Simulation summary

formula & symmetry & functional & result \\
\hline
aluminium chloride & C2/m & HSE06 & calculated least direct gap 6.68 eV \\
LuMg2SbO6 & R3 & HSE06 & calculated least direct gap 5.21 eV; calculated band gap with spin-orbit coupling 5.09 eV; density 6.41 g/cm³; energy above competing phases 43 meV/atom \\